Calculated properties

The (110) surface plane of TiNbRu₂ (#123) (8.6 Å thin film) was studied in HSE06 (remark: doubtful), where its electronic density of states near the Fermi level (within about 0.2 eV) equals 0.510 states/eV per atom.

Within MS1, an atomically thin sheet of HfZr₂NbS₈ (#12) (thickness 1 layer) is found to have an electronic density of states near the Fermi level (within about 0.2 eV) of 0.315 states/eV per atom.

Within r2SCAN+SOC, SnPt₇Al₄ (#8) (pair in the middle configuration) (remark: doubtful: it includes the strain energy of another functional's geometry) is found to have an E_int of the pair (< 0 for attraction) of 0.142 eV.

A neutral Te vacancy (site 3 of 6) in BiInSb2Te6 (P1) (30-atom cell) was studied in r2SCAN+D4, where its computed HOMO-LUMO gap equals 0.000 eV.

The (110) surface of ScIrCoIn (F-43m) (8.9 Å film) was studied in vdW-DF (remark: doubtful: it includes the strain energy of another functional's geometry), where its surface energy γ equals 1.44 J/m2.

Sc₅SiSe₅ (#12) was studied in PBEsol, where its E_f equals -1.58 eV atom⁻¹.

Within HSE06, Ti₂Pd₂GaSb (#122) is found to have a computed min. direct gap of 0.856 eV and a hole eff. mass (directional harmonic avg.) of 0.871 m0.

A neutral vacancy on the Co sublattice in NiCo₂Te₄ (#141) (28-atom supercell, referenced to the pure elements) was studied in AM05 (remark: doubtful: it includes the strain energy of another functional's geometry), where its formation energy equals 0.89 eV.

Within OFR2, Cr2Co3Ni3S8 (F222) is found to have a total magnetic moment per atom of 0.36 μB/atom.

O incorporated on the F sublattice in Hg₃S₂F₂ (#199) (O doping level: 25%) was studied in PBEsol+D3, where its total spin moment per cell equals 1 μ_B and its maximum local spin moment equals 0.568 μ_B.

ordered Mg₂Hf₀.₂₅Zr₀.₇₅Pb (#139) was studied in rev-vdW-DF2 (remark: doubtful: it includes the strain energy of another functional's geometry), where its mixing enthalpy with respect to P4/mmm Mg₂HfPb and P4/mmm Mg₂ZrPb equals -0.242 meV/atom.

Within optB86b-vdW, the (0001) surface plane of Ir₂CoAl₄ (#166) (13.3 Å thin film) is found to have an electronic density of states near the Fermi level (within about 0.2 eV) of 0.513 states/eV per atom.

Within PBEsol, La₄CuPdSn₈ (#8) is found to have a mean atomic volume of 26.0 Å³ per atom.

Within HSE06, Si incorporated on the Al sublattice in ordered Ga₀.₅Al₀.₅BAs₂ (#38) (1 in every 4 substituted) (remark: doubtful: the k-mesh, or the interpolation on it, may be too coarse) is found to have a computed largest energy gap near the Fermi level of 1.181 eV.

The (112̄0) surface plane of Hf₂CSn (#160) (6.6 Å thin film) was studied in LDA, where its electronic density of states near the Fermi level (within about 0.2 eV) equals 0.758 states/eV per atom.

The (112̄0) surface plane of Au₂InSn (#160) (5.9 Å thin film) was studied in PBEsol (remark: doubtful), where its electronic density of states near the Fermi level (within about 0.2 eV) equals 0.399 states/eV per atom.

The (10-10) surface of Y3PdZn3Si2 (P-62m) (5.9 Å film) was studied in r2SCAN+SOC, where its surface energy γ equals 1.52 J/m2.

Within LDA, In incorporated on the Sn sublattice in SnSSe (#186) (1 in every 8 substituted) (remark: doubtful: it includes the strain energy of another functional's geometry) is found to have a substitution energy E_sub of 0.45 eV.

Mo substituting for Nb in VTa2NbC4 (R-3m) (1 in 4) was studied in r2SCAN, where its lattice parameter a equals 3.114 angstrom, its lattice parameter c equals 30.25 angstrom, its average bond length at the dopant site (6 nearest neighbors) equals 2.231 angstrom and its change in average atomic volume equals -0.520 %.

A slab model of the (001) surface of YIr₄Ga₆ (roughly 9 angstroms thick, using the ordered phase's crystallographic axes) was studied in PBEsol, where its E_vac − EF equals 4.71 eV.

The (112̄0) surface plane of ordered Hg₀.₅Zn₀.₅S₀.₇₅Te₀.₂₅ (#156) (10.1 Å thin film) was studied in HSE06, where its computed min. direct gap equals 1.438 eV.

Within MACE-MPA-0 (machine-learned potential), Li2Mn2TiSe6 (P-31m) is found to have an E_f of -0.86 eV atom⁻¹.

Within r2SCAN+rVV10, the (11-20) surface of NiCuAl2 (R3m) (4.1 Å film) is found to have a surface energy γ of 1.68 J/m2.

Sr₅Ca₂ (#12) was studied in r2SCAN, where its lattice parameter a equals 13.32 angstrom, its b equals 5.932 angstrom and its lattice parameter c equals 9.416 angstrom.